Computed values

When a neutral C interstitial in Al4HfZrC5 in R3m (33-atom cell, from the pure elements) is calculated with SevenNet-0 (machine-learned potential), the formation enthalpy is 1.98 eV.